Calculated properties

With DFT (r2SCAN), we obtain for the NiPd4 (112) surface [I4/m] a surface energy of 1.84 J/m2.